Simulation summary

1. trigonal W3ReSe7Te (P3m1, trigonal): PBEsol+SOC calculated energy band gap 0.0 eV
2. trigonal Pt2TiS5Se (P3m1, trigonal), (0001) plane strained biaxially by +2%: HSE06+D3(BJ) calculated energy band gap 0.6 eV
3. triclinic GaZnCuSe3 (P1, triclinic), ordered Cm structure with 71% unlike-atom pairs: B3LYP calculated energy band gap 1.4 eV
4. trigonal SnLi2F6 (P321, trigonal), (10-10) plane strained biaxially by +2%: evGW0@r²SCAN calculated energy band gap 10.7 eV
5. tetragonal Al2GaCo3 (I4/mmm, tetragonal), ordered I4/mmm structure with 56% unlike-atom pairs: WC calculated energy band gap 0.0 eV
6. rhombohedral Sr3B2O6 (R-3c, rhombohedral): DFT-HSE06 calculated energy band gap 6.3 eV
7. rhombohedral In3Co4Mn (R-3m, rhombohedral), (0001) plane strained biaxially by +1%: DFT-HSE06 calculated energy band gap 0.0 eV
8. orthorhombic C4H11NO2S (Pmn21, orthorhombic): rVV10 calculated energy band gap 5.7 eV
9. orthorhombic ZnHg3S2Se2 (Cmm2, orthorhombic), uniaxial [100] strain of -3%: DFT-HSE06 calculated energy band gap 0.6 eV
10. monoclinic HgCu2SiSeS2Te (Cm, monoclinic), uniaxially strained by +3% along [001], zero transverse strain: DFT-PBEsol calculated energy band gap 0.2 eV
11. trigonal Al3InSbAs3 (P3m1, trigonal), (0001) plane strained biaxially by +2%: DFT-PBEsol calculated energy band gap 0.3 eV
12. orthorhombic SnCu5 (Cmmm, orthorhombic), P = 4 GPa: DFT-PBEsol calculated energy band gap 0.0 eV [measured: SnCu5 (phase not stated) at ambient pressure: band gap 0 eV (metallic, no gap)]
13. Cs2CuSnTeSe3 (Cm): DFT-HSE06 calculated energy band gap 0.9 eV
14. tetragonal CoGdGe3 (I4mm, tetragonal), using the LaCoGe3 cell parameters: DFT-HSE06 calculated energy band gap 0.0 eV
15. U2Mn (P6/mmm): DFT-r2SCAN (remark: doubtful) calculated energy band gap 0.0 eV
16. triclinic C22H12N2O2S (P-1, triclinic): HSE06+D3(BJ) calculated energy band gap 1.5 eV
17. Zr4GaSi (I422): r²SCAN+SOC calculated energy band gap 0.0 eV
18. triclinic Ca4K4AsP3 (P-1, triclinic): PBE0 calculated energy band gap 2.9 eV
19. MnCuZn6 (P4/mmm), +3% biaxial strain in the (001) plane: PBEsol+DMFT calculated energy band gap 0.0 eV
20. rhombohedral CdTe (R-3m, rhombohedral): HSE06+D3 calculated energy band gap 1.2 eV [measured: CdTe (F-43m): band gap 1.56 eV (bulk)]
21. Pd6AuCu2Sn3 (Pmmm), -2.25% biaxial strain in the (010) plane: HSEsol+SOC calculated energy band gap 0.0 eV
22. trigonal Al2In4N3Sb3 (P3m1, trigonal), using the In4Al2N3As3 cell parameters: WC calculated energy band gap 0.0 eV
23. tetragonal Al4Co3Pt (P4/mmm, tetragonal), uniaxial [110] strain of +1.5%: DFT-PBEsol calculated energy band gap 0.0 eV
24. orthorhombic Ni3Pt2Co3Fe8 (Amm2, orthorhombic), (100) plane strained biaxially by +1.6%: DFT-PBEsol calculated energy band gap 0.0 eV